Calculated properties

oxygen interstitial close to the amorphous Al2O3/amorphous InGaZn4O7 interface, 0.1 Å from interface 1 in a-Al2O3, bonded to 2 O for q = +2 and to 2 Al + 3 Zn for q = -2 by r²SCAN (remark: one site in one model; not converged with the cell's size; its depth differs with its charge; the same calculation in HSE06 missed its lab check) => effective correlation energy U_eff at charge state +1 -0.56 eV
Ga-site vacancy close to the interface of SiO2 on the polar Al0.25Ga0.75N faces, 3.9 Å into the Al0.25Ga0.75N from interface 2 (N-face (000-1) Al0.25Ga0.75N against SiO2), site bonded to 4 N by r²SCAN (remark: one site in one model; not converged with the cell's size; an unsure charge correction; the same calculation in HSE06 missed its lab check) => effective correlation energy U_eff at charge state -1 0.28 eV, effective correlation energy U_eff at charge state -2 0.39 eV
C interstitial near the SiO2/4H-SiC(11-20) interface, 0.7 Å deep in the 4H-SiC at interface 2, +2 charge state bonded to 1 C + 3 Si, -2 charge state bonded to 1 C + 3 Si by HSE06 (remark: one site in one model; includes a wider rearrangement of the stack; the defect moves or rebonds away from this site; not converged with the cell's size; this method missed its lab check) => effective correlation energy U_eff at charge state -1 -0.87 eV
C substituting for Si near the interface of SiO2 on Si3N4, 1.8 Å deep in the a-SiO2 layer measured from interface 2, bonded to 1 N and 3 O by TASK (remark: one site in one model; includes a wider rearrangement of the stack; its depth differs with its charge; the same calculation in HSE06 missed its lab check) => effective correlation energy U_eff at charge state -1 -4.04 eV
O vacancy near the amorphous Y2O3/amorphous SiO2 interface, 1.3 Å deep in the a-SiO2 layer measured from interface 1, bonded to 2 Si and 1 Y by HISS (remark: one site in one model; includes a wider rearrangement of the stack; not converged with the cell's size; the same calculation in HSE06 missed its lab check) => effective correlation energy U_eff at charge state +1 -0.87 eV
interstitial N near the interface of amorphous Al2O3 on amorphous InGa3Zn2O8, 0.7 Å into the amorphous InGa3Zn2O8 from interface 2, bonded to 1 In + 2 O at charge +3, bonded to 1 Ga + 1 O + 2 Zn at charge -1 by r²SCAN (remark: one site in one model; includes a wider rearrangement of the stack; not converged with the cell's size; the same calculation in HSE06 missed its lab check) => effective correlation energy U_eff at charge state +2 0.70 eV
oxygen interstitial close to the amorphous HfO2/amorphous InGaZn4O7 interface, 2.4 Å from interface 1 in a-HfO2, coordinated by 3 Hf and 1 O in the +2 charge state and by 4 Hf in the -2 charge state by HISS (remark: one site in one model; the defect moves or rebonds away from this site; its depth differs with its charge; the same calculation in HSE06 missed its lab check) => effective correlation energy U_eff at charge state +1 -1.66 eV
single In vacancy near where Al2O3 meets the As-terminated (001) face of In0.5Ga0.5As, in In0.5Ga0.5As, 2.3 Å off interface 2, lower face (001) of In0.5Ga0.5As terminated by As against Al2O3, bonded to 4 As by HSE06 (remark: one site in one model; the defect moves or rebonds away from this site; includes a wider rearrangement of the stack; this method missed its lab check) => effective correlation energy U_eff at charge state -1 -0.43 eV, effective correlation energy U_eff at charge state -2 0.82 eV
O vacancy near the interface of amorphous Al2O3 on monolayer WSe2, z = 5.5 Å into a-Al2O3 (z = 0 at interface 2), bonding neighbors: 3 Al by HSE06+D3(BJ) (remark: one site in one model; includes a wider rearrangement of the stack; an unsure charge correction; a lower structure may be missing; this method missed its lab check) => effective correlation energy U_eff at charge state +1 -1.26 eV
N on O's site near the interface of Al2O3 on Al0.25Ga0.75N(0001), 2.8 Å into the amorphous Al2O3 from interface 1, the Ga face, (0001), of Al0.25Ga0.75N against Al2O3, at a site bonded to 4 Al by HISS (remark: one site in one model; includes a wider rearrangement of the stack; its depth differs with its charge; the same calculation in HSE06 missed its lab check) => effective correlation energy U_eff at charge state +2 0.23 eV, effective correlation energy U_eff at charge state +1 1.38 eV, effective correlation energy U_eff at charge state 0 -1.21 eV
O vacancy near the interface in Al2O3/SiO2/Si(001), interface 4 (bottom Si(001) face against a-SiO2), d = 1.4 Å into the SiO2, site bonded to 2 Si atoms by HISS (remark: one site in one model; includes a wider rearrangement of the stack; the same calculation in HSE06 missed its lab check) => effective correlation energy U_eff at charge state +1 -0.56 eV
interstitial O in a non-crystalline In-Ga-Zn mixed oxide (In:Ga:Zn = 4:1:1 by moles of metal), at a site where it rests at charge 0 as a peroxide ion, with O bonded to In at 2.32 Å, In at 2.35 Å, Zn at 2.49 Å, and O bonded to In at 2.24 Å, In at 2.27 Å, In at 2.62 Å by HSE06 (remark: a learned potential made the glass; not checked against measurements, and a related check on crystals missed; a single hole may be bound too weakly; one site in one model; includes a lasting rearrangement of the glass) => correlation energy U -1.04 eV
O vacancy near the amorphous La2O3/amorphous SiO2 interface, z = 6.0 Å into a-SiO2 (z = 0 at interface 1), bonding neighbors: 2 Si by HSE06 (remark: one site in one model; this method missed its lab check) => effective correlation energy U_eff at charge state +1 -0.73 eV, effective correlation energy U_eff at charge state 0 6.35 eV, effective correlation energy U_eff at charge state -1 -1.97 eV
interstitial H near the Si(001)/SiO2 interface, 1.2 Å into the Si from interface 1, bonded to 2 Si at charge +1, bonded to 1 Si at charge -1 by r²SCAN (remark: one site in one model; the same calculation in HSE06 missed its lab check) => effective correlation energy U_eff at charge state 0 -0.08 eV
near-interfacial H_i defect in a heterostructure of HfO2/SiO2 on Si0.5Ge0.5(001) epitaxially strained to Si, 0.6 Å into the amorphous SiO2 from interface 1, the upper (001) face of Si0.5Ge0.5 against SiO2, bonded to 1 Ge + 1 Si at charge +1, bonded to 1 Si at charge -1 by TASK (remark: one site in one model; its rebonding leaves an atom further out short of a bond; its depth differs with its charge; the same calculation in HSE06 missed its lab check) => effective correlation energy U_eff at charge state 0 -0.02 eV
V_Si near the Si4O5N2/Si(001) interface, 0.6 Å into the Si from interface 2, at a site bonded to 2 O + 2 Si by r²SCAN (remark: one site in one model; a nearby site is lower; a lower state of another sort isn't counted; the defect moves or rebonds away from this site; includes a wider rearrangement of the stack; its rebonding leaves an atom further out short of a bond; the same calculation in HSE06 missed its lab check) => effective correlation energy U_eff at charge state -1 -0.11 eV